GGA-PBEsol predicts that tetragonal PuPt3 (P4/mmm, no. 123) (remark: not the ground state) has an E_f of -0.73 eV/atom. Experiment gives PuPt3 (Pm-3m) a formation enthalpy of -219 kJ/mol (298 K, Knudsen effusion mass spectrometry).
r²SCAN gives tetragonal Ti2TaSn (P4_2/mmc, no. 131) an E_f of -0.21 eV/atom.
r²SCAN gives rhombohedral Cd7MgSeTe7 (R3m, no. 160) an E_f of -0.64 eV/atom.
PBEsol+D3(BJ) predicts that 2H-SiC (P6_3mc, no. 186) (initially wurtzite) has an E_f of -0.31 eV/atom. In experiments on SiC (cubic, beta, F-43m), the formation enthalpy is -65.3 kJ/mol (298.15 K).
r²SCAN gives tetragonal Na2ZnSiSe4 (I-42m, no. 121) an E_f of -0.88 eV/atom.
WC predicts that MgZnSeTe (R3m) has an E_f of -0.69 eV/atom.
r²SCAN predicts that tetragonal Pd2CuSn (P4/mmm, no. 123) has an E_f of -0.36 eV/atom.
GGA-PBEsol predicts that tetragonal V4GaB (P4/mcc, no. 124) has an E_f of -0.34 eV/atom.
GGA-PBEsol gives tetragonal NiIn4 (I4_1/a, no. 88) an E_f of -0.08 eV/atom.
SOGGA predicts that triclinic PbSnGePAs (P1, no. 1) has an E_f of 0.06 eV/atom.
PET-OMAD-S (machine-learned potential) gives Zr6SiP2 (P-62m) an E_f of -1.03 eV/atom.
LDA gives tetragonal Cu2HgSiSe4 (I-42m, no. 121) an E_f of -0.29 eV/atom.